{"formula": "reaction in water in which Cl₂ oxidizes the Si–H bond of SiH(SiH₃)₂–H (a molecular model of silicon)", "case": "3 further explicit waters, etchant at 1 mol/L, one-step oxidation", "xc": "ωB97M-V/C-PCM//B3LYP-D4", "remark": "this method missed its lab check; the change with temperature is unreliable", "log10 k (Eyring, per bond, k in s⁻¹, 80 °C, 1 M etchant)": 2.8}
{"formula": "Si–O bond-breaking reaction in the etching of SiO₂ by aqueous HF₂⁻ with NH₄⁺, modeled by the Si(OH)₃-OSi(OH)₃ cluster", "case": "3 further explicit waters, etchant at 1 mol/L, its parts already together, associative path", "xc": "r²SCAN-D4/SMD//B3LYP-D4", "remark": "this method missed its lab check; the change with temperature is unreliable", "log10 k (Eyring, per bond, k in s⁻¹, 80 °C, 1 M preassociated etchant)": 6.2}
{"formula": "the aqueous cleavage of the Ge-Si bond of Ge(OSiH3)3-SiH3 (a cluster model of SiGe under its native oxide) by HF2⁻", "case": "3 further explicit waters, etchant at 1 mol/L, associative path", "xc": "ωB97M-V/C-PCM//B3LYP-D4", "remark": "this method missed its lab check; the change with temperature is unreliable; B3LYP-D4 and ωB97M-V disagree, so the saddle may be misplaced; ωB97M-V's barriers for Ge and SiGe are far above those from measured etch rates", "log10 k (Eyring, per bond, k in s⁻¹, 80 °C, 1 M etchant)": -14.2}
{"formula": "cleavage of the Ge–Ge bond in the Ge cluster model GeF₃-GeH₃ by aqueous HF₂⁻", "case": "3 further explicit waters, etchant at 1 mol/L, associative path", "xc": "PBE0-D3(BJ)/SMD//B3LYP-D4", "remark": "this method missed its lab check; the change with temperature is unreliable; B3LYP-D4 and ωB97M-V disagree, so the saddle may be misplaced; ωB97M-V's barriers for Ge and SiGe are far above those from measured etch rates", "log10 k (Eyring, per bond, k in s⁻¹, 80 °C, 1 M etchant)": -8.6}
{"formula": "the aqueous cleavage of the Si-N bond of Si(NH2)2F-NHSiH3 (a cluster model of silicon nitride) by H3PO4", "case": "3 further explicit waters, etchant at 1 mol/L, associative path", "xc": "DLPNO-CCSD(T)/CBS//B3LYP-D4 plus ωB97M-V/SMD solvation", "remark": "this method missed its lab check; the change with temperature is unreliable; probably overstates the barrier, as another protonated group would leave first; ωB97M-V's Si-N barriers are far below those from measured etch rates", "log10 k (Eyring, per bond, k in s⁻¹, 80 °C, 1 M etchant)": 8.5, "log10 k (Eyring, per bond, k in s⁻¹, 160 °C, 1 M etchant)": 7.9}
{"formula": "breaking of the Al-Sb bond in a cluster model of AlSb, Al(OH)₂(H₂O)-SbH₂, on reaction with H₃PO₄ in the aqueous phase", "case": "3 further explicit waters, etchant at 1 mol/L, a path on which the metal first binds the new group", "xc": "ωB97M-V/C-PCM//B3LYP-D4", "remark": "this method missed its lab check; the change with temperature is unreliable; the metal has fewer neighbors than in many solids, so may react far more easily than its film; the metal may hold too few waters; ωB97M-V's barriers on metals are below measured ones", "log10 k (Eyring, per bond, k in s⁻¹, 80 °C, 1 M etchant)": 6.7, "log10 k (Eyring, per bond, k in s⁻¹, 160 °C, 1 M etchant)": 7.5}
{"formula": "the aqueous cleavage of the Si-N bond of Si(OH)3-N(SiH3)2 (a cluster model of silicon nitride) by HF with H3PO4", "case": "3 further explicit waters, etchant at 1 mol/L, its parts already together, associative path", "xc": "PBE0-D3(BJ)/SMD//B3LYP-D4", "remark": "this method missed its lab check; the change with temperature is unreliable; ωB97M-V's Si-N barriers are far below those from measured etch rates", "log10 k (Eyring, per bond, k in s⁻¹, 80 °C, 1 M preassociated etchant)": 2.5, "log10 k (Eyring, per bond, k in s⁻¹, 160 °C, 1 M preassociated etchant)": 2.3}
{"formula": "the aqueous cleavage of the Hf-N bond of Hf(OH)3-NH2 (a cluster model of the oxidised surface of a nitride of Hf) by HF2⁻", "case": "3 further explicit waters, etchant at 1 mol/L, a path on which the metal first binds the new group", "xc": "LC-ωPBE-D3(BJ)/SMD//B3LYP-D4", "remark": "this method missed its lab check; the change with temperature is unreliable; the metal has fewer neighbors than in many solids, so may react far more easily than its film; the metal may hold too few waters; ωB97M-V's barriers on metals are below measured ones", "log10 k (Eyring, per bond, k in s⁻¹, 80 °C, 1 M etchant)": 4.5}
{"formula": "OH⁻-mediated Ga–As bond scission in the GaAs model cluster Ga(OH)₂(H₂O)-AsH₂ in water", "case": "2 further explicit waters, etchant at 1 mol/L, hydrolysis", "xc": "LC-ωPBE-D3(BJ)/SMD//B3LYP-D4", "remark": "this method missed its lab check; the change with temperature is unreliable; the metal has fewer neighbors than in many solids, so may react far more easily than its film; the metal may hold too few waters; ωB97M-V's barriers on metals are below measured ones", "log10 k (Eyring, per bond, k in s⁻¹, 80 °C, 1 M etchant)": -0.9}
{"formula": "acid hydrolysis of the Si–N bond in the silicon nitride cluster model Si(NH₂)₃-NHSiF₃ by H₃O⁺ in aqueous solution", "case": "3 further explicit waters, etchant at 1 mol/L, associative path", "xc": "LC-ωPBE-D3(BJ)/SMD//B3LYP-D4", "remark": "this method missed its lab check; the change with temperature is unreliable; probably overstates the barrier, as another protonated group would leave first; ωB97M-V's Si-N barriers are far below those from measured etch rates", "log10 k (Eyring, per bond, k in s⁻¹, 80 °C, 1 M etchant)": -4.4, "log10 k (Eyring, per bond, k in s⁻¹, 160 °C, 1 M etchant)": -1.4}
{"formula": "In–O bond cleavage in In(OH)₂(H₂O)-OIn(OH)₂(H₂O) (a cluster model of In₂O₃) by F⁻ in aqueous solution", "case": "3 further explicit waters, etchant at 1 mol/L, a path on which the metal first binds the new group", "xc": "LC-ωPBE-D3(BJ)/SMD//B3LYP-D4", "remark": "this method missed its lab check; the change with temperature is unreliable; the metal has fewer neighbors than in many solids, so may react far more easily than its film; the metal may hold too few waters; ωB97M-V's barriers on metals are below measured ones; forms with a further bridge, which can be much lower, were left out", "log10 k (Eyring, per bond, k in s⁻¹, 80 °C, 1 M etchant)": 8.3}
{"formula": "HF₂⁻-mediated Sc–O bond scission in the Sc₂O₃ model cluster Sc(OH)₂(H₂O)-OSc(OH)₂(H₂O) in water", "case": "3 further explicit waters, etchant at 1 mol/L, a path on which the metal first binds the new group", "xc": "r²SCAN-D4/SMD//B3LYP-D4", "remark": "this method missed its lab check; the change with temperature is unreliable; the metal has fewer neighbors than in many solids, so may react far more easily than its film; the metal may hold too few waters; ωB97M-V's barriers on metals are below measured ones; forms with a further bridge, which can be much lower, were left out", "log10 k (Eyring, per bond, k in s⁻¹, 80 °C, 1 M etchant)": 6.0}
{"formula": "Si–O bond cleavage in Si(OSiH₃)₂(OCH₃)-OSiH₃ (a cluster model of SiO₂) by F⁻ in aqueous solution", "case": "3 further explicit waters, etchant at 1 mol/L, associative path", "xc": "PBE0-D3(BJ)/SMD//B3LYP-D4", "remark": "this method missed its lab check; the change with temperature is unreliable", "log10 k (Eyring, per bond, k in s⁻¹, 80 °C, 1 M etchant)": -2.0}
{"formula": "aqueous cleavage of the Zn-O bond of Zn(OH)(H2O)2-OIn(OH)2(H2O) (a cluster model of an oxide of In, Ga, Zn or Sn, such as IGZO or ITO) by acid hydrolysis with H3O⁺", "case": "3 further explicit waters, etchant at 1 mol/L, hydrolysis", "xc": "LC-ωPBE-D3(BJ)/SMD//B3LYP-D4", "remark": "this method missed its lab check; the change with temperature is unreliable; the metal has fewer neighbors than in many solids, so may react far more easily than its film; the metal may hold too few waters; ωB97M-V's barriers on metals are below measured ones; forms with a further bridge, which can be much lower, were left out", "log10 k (Eyring, per bond, k in s⁻¹, 80 °C, 1 M etchant)": 8.3, "log10 k (Eyring, per bond, k in s⁻¹, 160 °C, 1 M etchant)": 9.0}
{"formula": "wet-etch step in which H₃PO₄ in water breaks the Si–Si bond of the SiH₃-SiH₃ model of silicon", "case": "3 further explicit waters, etchant at 1 mol/L, direct path with no adduct", "xc": "PBE0-D3(BJ)/SMD//B3LYP-D4", "remark": "this method missed its lab check; the change with temperature is unreliable", "log10 k (Eyring, per bond, k in s⁻¹, 80 °C, 1 M etchant)": -7.8, "log10 k (Eyring, per bond, k in s⁻¹, 160 °C, 1 M etchant)": -5.6}
{"formula": "cleavage of the V–O bond by H₂O₂ (O–O bond retained) in water for the VO(OH)₂-OVO(OH)₂ cluster model of V₂O₅", "case": "3 further explicit waters, etchant at 1 mol/L, a path on which the metal first binds the new group", "xc": "LC-ωPBE-D3(BJ)/SMD//B3LYP-D4", "remark": "this method missed its lab check; the change with temperature is unreliable; the metal has fewer neighbors than in many solids, so may react far more easily than its film; the metal may hold too few waters; ωB97M-V's barriers on metals are below measured ones; forms with a further bridge, which can be much lower, were left out", "log10 k (Eyring, per bond, k in s⁻¹, 80 °C, 1 M etchant)": 4.2}
{"formula": "hydrolytic splitting of the B(OH)₂-OSi(OH)₃ cluster (borosilicate glass model) at its B-O linkage by H₃O⁺ in acidic aqueous solution", "case": "no further explicit waters, etchant at 1 mol/L, associative path", "xc": "DLPNO-CCSD(T)/CBS//B3LYP-D4 plus ωB97M-V/SMD solvation", "remark": "this method missed its lab check; the change with temperature is unreliable; with so few waters the separated reactants lie too high, so the etchant seems too reactive", "log10 k (Eyring, per bond, k in s⁻¹, 80 °C, 1 M etchant)": 0.8, "log10 k (Eyring, per bond, k in s⁻¹, 160 °C, 1 M etchant)": 1.9}
{"formula": "HCl-induced Al–O bond scission in Al(OH)₂(H₂O)-OSi(OH)₃ (a cluster representing aluminum silicate) in water", "case": "3 further explicit waters, etchant at 1 mol/L, its parts already together, a path on which the metal first binds the new group", "xc": "LC-ωPBE-D3(BJ)/SMD//B3LYP-D4", "remark": "this method missed its lab check; the change with temperature is unreliable; the metal has fewer neighbors than in many solids, so may react far more easily than its film; the metal may hold too few waters; ωB97M-V's barriers on metals are below measured ones; forms with a further bridge, which can be much lower, were left out", "log10 k (Eyring, per bond, k in s⁻¹, 80 °C, 1 M preassociated etchant)": 5.5}
{"formula": "aqueous cleavage of the Si-Si bond of SiH2-SiH2 in the ring SiH2(SiH2)3 (a cluster model of amorphous silicon) by F⁻", "case": "3 further explicit waters, etchant at 1 mol/L, associative path", "xc": "ωB97M-V/C-PCM//B3LYP-D4", "remark": "this method missed its lab check; the change with temperature is unreliable", "log10 k (Eyring, per bond, k in s⁻¹, 80 °C, 1 M etchant)": 4.4}
{"formula": "aqueous-phase Si–Cl hydrolysis of Si(OH)₃-Cl by H2O", "case": "3 further explicit waters, in pure water, associative path", "xc": "LC-ωPBE-D3(BJ)/SMD//B3LYP-D4", "remark": "this method missed its lab check; the change with temperature is unreliable", "common logarithm of the transition-state theory (TST) rate per bond per second in pure water at 80 °C": 4.9, "common logarithm of the transition-state theory (TST) rate per bond per second in pure water at 160 °C": 4.8}
{"formula": "breaking of the silicon-silicon bond in SiH₂(OH)-SiH₂OH (a molecular model of silicon) by liquid water", "case": "3 further explicit waters, in pure water, associative path", "xc": "LC-ωPBE-D3(BJ)/SMD//B3LYP-D4", "remark": "this method missed its lab check; the change with temperature is unreliable", "common logarithm of the transition-state theory (TST) rate per bond per second in pure water at 80 °C": -6.6, "common logarithm of the transition-state theory (TST) rate per bond per second in pure water at 160 °C": -4.6}
{"formula": "the aqueous cleavage of the Si-O bond of Si(OH)3-OSO2OH (a cluster model of SiO2 in sulfuric acid) by H3PO4", "case": "3 further explicit waters, etchant at 1 mol/L, associative path", "xc": "ωB97M-V/C-PCM//B3LYP-D4", "remark": "this method missed its lab check; the change with temperature is unreliable", "log10 k (Eyring, per bond, k in s⁻¹, 80 °C, 1 M etchant)": 7.3, "log10 k (Eyring, per bond, k in s⁻¹, 160 °C, 1 M etchant)": 6.9}
{"formula": "aqueous cleavage of the Si-Si bond of SiH2(OH)-SiH2BH3⁻ (a cluster model of boron-doped silicon) by HF2⁻", "case": "3 further explicit waters, etchant at 1 mol/L, associative path", "xc": "LC-ωPBE-D3(BJ)/SMD//B3LYP-D4", "remark": "this method missed its lab check; the change with temperature is unreliable; continuum solvation is poor at so high a charge", "log10 k (Eyring, per bond, k in s⁻¹, 80 °C, 1 M etchant)": -10.3}
{"formula": "OH⁻ attack on SiH(GeH₃)₂–H (molecular model of SiGe) in water with rupture of the Si–H bond", "case": "3 further explicit waters, etchant at 1 mol/L, associative path", "xc": "ωB97M-V/C-PCM//B3LYP-D4", "remark": "this method missed its lab check; the change with temperature is unreliable", "log10 k (Eyring, per bond, k in s⁻¹, 80 °C, 1 M etchant)": 1.0}